Relaxed structures from a DFT study of the aqueous equilibrium [Y(C2H3O2)(H2O)6]²⁺ + C2H3O2⁻ ⇌ [Y(C2H3O2)2(H2O)5]⁺ + H2O; ligand, in any protonation state: acetate

They can include metastable forms and fragments. Learned potentials proposed many of the starting structures.

A dissolved species (4 C, 16 H, 9 O and 1 Y atoms, charge +1, singlet), relaxed in B3LYP-D4 in a continuum of water:
30
pbc="F F F"
Y -0.066 0.079 -0.021
O -2.416 0.367 0.469
C -2.62 -0.87 0.688
C -3.973 -1.353 1.132
O -1.655 -1.686 0.561
H -4.767 -0.681 0.78
H -3.987 -1.356 2.235
H -4.153 -2.381 0.788
O 2.148 0.921 0.429
C 2.559 0.78 -0.768
C 3.975 1.13 -1.132
O 1.766 0.308 -1.64
H 4.593 0.226 -0.998
H 4.369 1.914 -0.473
H 4.044 1.436 -2.185
O -0.691 1.914 -1.501
O -0.309 2.184 1.245
O 1.153 -2.03 0.007
O -0.883 -0.899 -2.091
O 0.187 -0.426 2.35
H -0.125 2.023 -2.281
H -0.645 2.759 -1.024
H 0.47 2.451 1.758
H -1.053 2.206 1.869
H 1.688 -2.208 -0.783
H 0.575 -2.804 0.109
H -0.275 -0.829 -2.845
H -1.128 -1.836 -2.04
H 0.296 -1.365 2.569
H 0.922 0.029 2.792

A dissolved species (4 C, 18 H, 10 O and 1 Y atoms, charge +1, singlet), relaxed in B3LYP-D4 in a continuum of water:
33
pbc="F F F"
Y 0.727 -0.674 -0.12
O -0.012 1.328 -1.025
C 0.317 2.555 -0.881
C -0.723 3.592 -1.236
O 1.441 2.916 -0.441
H -1.181 3.353 -2.207
H -0.297 4.603 -1.256
H -1.523 3.553 -0.478
O -1.437 -0.809 0.644
C -2.244 -0.131 1.369
C -3.711 -0.48 1.259
O -1.87 0.787 2.142
H -3.85 -1.553 1.462
H -4.322 0.113 1.952
H -4.045 -0.298 0.225
O 2.731 0.628 -0.365
O 2.399 -2.012 -1.298
O 0.733 0.787 1.824
O -0.235 -1.074 -2.309
O -0.011 -3.022 -0.063
O 1.983 -1.679 1.68
H 3.389 0.548 0.343
H 2.397 1.576 -0.346
H 3.316 -1.712 -1.19
H 2.429 -2.978 -1.213
H -0.243 0.904 2.036
H 1.075 1.671 1.616
H 0.185 -1.722 -2.895
H -0.326 -0.26 -2.831
H 0.142 -3.594 -0.831
H -0.973 -3.015 0.07
H 1.918 -2.636 1.822
H 1.823 -1.264 2.543

A dissolved species (4 C, 14 H, 8 O and 1 Y atoms, charge +1, singlet), relaxed in B3LYP-D4 in a continuum of water:
27
pbc="F F F"
Y -0.293 0.017 0.463
O -0.468 1.754 -1.182
C 0.726 2.153 -0.994
C 1.298 3.262 -1.831
O 1.432 1.576 -0.106
H 2.155 3.733 -1.331
H 0.525 4.007 -2.063
H 1.644 2.826 -2.783
O -0.253 -2.366 0.172
C 0.321 -2.286 -0.96
C 0.681 -3.527 -1.727
O 0.612 -1.136 -1.421
H 0.006 -4.355 -1.472
H 0.671 -3.335 -2.808
H 1.706 -3.817 -1.441
O -1.516 -0.915 2.328
O 1.502 -0.466 1.936
O -2.464 -0.272 -0.477
O -1.107 1.869 1.775
H -1.444 -0.509 3.206
H -1.38 -1.866 2.466
H 1.374 -0.971 2.755
H 2.19 0.193 2.123
H -3.184 -0.613 0.077
H -2.843 0.456 -0.995
H -1.077 1.822 2.744
H -0.813 2.765 1.545

A dissolved species (4 C, 20 H, 11 O and 1 Y atoms, charge +1, singlet), relaxed in B3LYP-D4 in a continuum of water:
36
pbc="F F F"
Y 0.502 -0.361 0.042
O 1.185 1.932 0.393
C 0.636 3.068 0.218
C 1.361 4.28 0.758
O -0.459 3.214 -0.395
H 0.712 5.166 0.77
H 1.748 4.077 1.767
H 2.227 4.484 0.107
O -1.407 -1.548 -0.738
C -2.573 -1.762 -0.268
C -3.567 -2.455 -1.171
O -2.917 -1.404 0.894
H -3.1 -3.329 -1.648
H -4.468 -2.758 -0.622
H -3.854 -1.756 -1.974
O 1.752 -2.449 0.388
O 1.926 -0.033 2.025
O 2.687 0.134 -0.937
O -1.312 0.836 1.146
O 0.876 -1.656 -2.076
O -0.395 -1.617 2.008
O -0.365 0.96 -1.789
H 2.13 -2.782 -0.442
H 2.483 -2.424 1.024
H 1.479 -0.283 2.85
H 2.009 0.937 2.051
H 3.382 -0.539 -0.873
H 3.051 0.936 -0.528
H -2.108 0.259 1.122
H -1.529 1.66 0.675
H -0.035 -1.942 -2.269
H 1.146 -1.112 -2.833
H -1.365 -1.675 1.846
H -0.075 -2.533 2.01
H -0.559 1.855 -1.394
H -1.204 0.62 -2.138

A dissolved species with 12 outer waters (4 C, 40 H, 21 O and 1 Y atoms, charge +1, singlet), relaxed in B3LYP-D4 in a continuum of water:
66
pbc="F F F"
Y 0.257 -0.138 0.303
O -2.099 0.379 0.701
C -2.516 -0.828 0.707
C -3.978 -1.111 0.89
O -1.673 -1.752 0.535
H -4.502 -0.808 -0.031
H -4.378 -0.503 1.714
H -4.16 -2.177 1.074
O 2.539 0.368 1.002
C 3.061 0.353 -0.153
C 4.495 0.745 -0.361
O 2.333 0.021 -1.14
H 5.06 0.702 0.579
H 4.512 1.78 -0.738
H 4.961 0.104 -1.123
O 0.052 1.938 -0.927
O 0.266 1.777 1.918
O 1.12 -2.388 0.049
O -0.541 -0.724 -1.92
O 0.232 -1.017 2.555
H 0.087 2.004 -1.917
H 0.607 2.675 -0.577
H 0.839 1.577 2.688
H -0.625 2.017 2.288
H 1.962 -2.555 -0.44
H 1.112 -2.961 0.851
H 0.129 -0.535 -2.618
H -0.7 -1.698 -1.984
H 0.362 -1.99 2.634
H 0.894 -0.598 3.142
O -1.889 -4.31 1.4
H -1.877 -4.907 0.637
H -1.912 -3.399 1.014
O -2.564 0.864 -3.089
H -2.785 1.494 -2.371
H -1.973 0.215 -2.648
O -0.102 2.167 -3.637
H 0.486 1.419 -3.875
H -1.004 1.776 -3.632
O -0.653 -3.458 -1.837
H -0.141 -3.859 -2.555
H 0.002 -3.286 -1.123
O -2.696 2.587 -0.794
H -2.802 1.799 -0.216
H -1.718 2.6 -0.887
O 1.511 3.764 0.49
H 1.09 4.631 0.582
H 1.096 3.197 1.182
O 1.514 -0.069 -3.695
H 1.939 -0.703 -4.29
H 2.083 -0.004 -2.895
O -3.099 4.428 1.227
H -2.971 3.868 0.422
H -2.436 5.131 1.152
O -2.27 2.24 2.752
H -2.566 3.073 2.317
H -2.475 1.543 2.094
O 3.33 -2.636 -1.53
H 3.124 -3.134 -2.336
H 3.178 -1.701 -1.764
O 2.146 0.675 3.648
H 2.733 0.927 4.376
H 2.695 0.616 2.837
O 0.575 -3.723 2.348
H 1.025 -4.37 2.91
H -0.301 -4.11 2.089

A dissolved species with 12 outer waters (4 C, 44 H, 23 O and 1 Y atoms, charge +1, singlet), relaxed in B3LYP-D4 in a continuum of water:
72
pbc="F F F"
Y -0.005 0.111 0.305
O 0.428 2.491 0.281
C -0.263 3.521 -0.027
C 0.401 4.869 0.127
O -1.446 3.44 -0.456
H -0.303 5.689 -0.06
H 0.829 4.96 1.136
H 1.237 4.935 -0.588
O -1.642 -1.39 -0.496
C -2.873 -1.586 -0.227
C -3.526 -2.825 -0.791
O -3.562 -0.785 0.465
H -2.846 -3.684 -0.723
H -4.473 -3.041 -0.281
H -3.733 -2.653 -1.861
O 1.009 -2.109 0.344
O 1.644 0.555 2.06
O 2.028 0.357 -0.954
O -1.999 1.213 1.106
O -0.7 -2.729 -2.778
O -0.643 -1 2.338
O -0.953 1.07 -1.733
H 1.28 -2.598 -0.471
H 1.799 -2.12 0.943
H 1.237 0.852 2.917
H 2.289 1.246 1.787
H 2.631 -0.399 -1.183
H 2.6 1.05 -0.555
H -2.717 0.557 0.855
H -2.12 2.025 0.568
H -1.039 -2.238 -1.995
H -0.583 -2.058 -3.488
H -1.236 -0.534 2.961
H -0.925 -1.941 2.281
H -1.311 1.946 -1.46
H -1.666 0.622 -2.258
O 3.073 2.377 0.612
H 3.661 3.166 0.632
H 2.148 2.7 0.487
O 3.06 -1.789 2.089
H 2.628 -0.917 2.25
H 2.956 -2.283 2.917
O 1.682 -3.475 -1.923
H 0.79 -3.267 -2.33
H 1.73 -4.437 -1.824
O -2.265 0.795 3.816
H -2.247 1.192 2.917
H -3.013 0.155 3.767
O 1.082 1.193 -3.574
H 0.307 1.318 -2.977
H 1.746 0.864 -2.94
O 0.45 1.37 4.357
H -0.494 1.106 4.314
H 0.8 0.93 5.146
O -0.385 -0.79 -4.748
H -0.176 -0.969 -5.676
H 0.258 -0.103 -4.436
O -2.716 -0.02 -3.468
H -1.995 -0.333 -4.062
H -3.164 -0.827 -3.173
O 4.683 4.628 0.668
H 5.274 4.662 1.437
H 5.276 4.695 -0.097
O -0.888 -3.652 1.69
H -0.453 -4.248 2.318
H -0.16 -3.289 1.135
O -4.169 -1.122 3.177
H -4.039 -1.062 2.205
H -5.112 -0.948 3.316
O 3.68 -1.64 -1.691
H 4.098 -1.432 -2.54
H 3.043 -2.367 -1.885
